Q: What does r2SCAN+rVV10 give for NaMg2AlS4 in Pmn21?
A: The formation energy is -1.52 eV per atom.

Q: What does r2SCAN+U give for CoRh5V6O24 in P1?
A: The formation energy is -1.78 eV per atom.

Q: What does r2SCAN+rVV10 give for Ga2SeS in P63mc?
A: The formation energy is -0.71 eV per atom.

Task: estimate the r²SCAN result for TaW3 in Imma.
Answer: formation energy -0.09 eV per atom